Formula	Space group	Case	Method	Result
Cd₃CaO₄	Cmmm, orthorhombic	+1% biaxial strain in the (001) plane, other dimensions held	PET-MAD-S 1.6 (machine-learned potential)	elastic strain energy 2.416 meV/atom; mean biaxial stress (tension positive) 2.869 GPa
MoReS₄	-	isolated sheet, +3% biaxial strain in its plane	PET-MAD-S 1.6 (machine-learned potential)	elastic strain energy 24.06 meV/atom; mean normal membrane stress (tension positive) 4.387 N/m